Simulation summary

4H-SiC, C vacancy (V<sub>C</sub>), 4H polytype, charge +1, spin 1/2, on the quasi-cubic site of C, about Cs symmetry, nucleus: C with 4 Si at 1.86 to 1.89 Å, 4.87 Å from the atom with the most spin, mean of 4 alike
functional: r2SCAN on HSE06 geometries
remark: in a test radical the isotropic part was over 25% off the all-electron value
A<sub>iso</sub>(¹³C): 20.9 MHz
axial component b of the carbon-13 hyperfine tensor (A∥ = a + 2b): 2.65 MHz

C (Fd-3m, #227), substitutional As (As<sub>C</sub>), charge 0, spin 1/2, about C3v symmetry, nucleus: C with 4 C at 1.54 Å, 6.13 Å from the atom with the most spin
functional: r2SCAN on HSE06 geometries
remark: the cell is far too small for this state; in a test radical the isotropic part was over 25% off the all-electron value
A<sub>iso</sub>(¹³C): 27.1 MHz
axial component b of the carbon-13 hyperfine tensor (A∥ = a + 2b): 0.01 MHz